First-principles data

KGaO2 (potassium metagallate) (P63/mmc)
functional: r²SCAN+D3(BJ)-ATM
computed electronic band gap: 4.14 eV

PdZn5 (P-62m)
functional: HSE
ΔHf: -0.30 eV/atom